The O-S pair (interstitial O and S on Cu's site) in copper (Cu) (space group No. 225) (periodic simulation cell of 108 sites) was studied in RPBE on rescaled r²SCAN geometries (remark: not checked against measurements), where its binding energy Eb in the most energetically favorable arrangement identified (positive values indicate attraction) equals 0.253 eV. Within r²SCAN+rVV10, one lead atom on a suspended hexagonal BN single layer with a four-atom nanopore centred on a missing B site, its three neighbours also missing (remark: this method missed its lab check) is found to have an E_ads at the most favorable site, referenced to the isolated atom, positive for binding of 1.02 eV, an energy change on moving one Pb atom from the bulk to its most stable site of 2.08 eV and an energy at the global minimum site vs. adatom on the pristine sheet of -0.49 eV.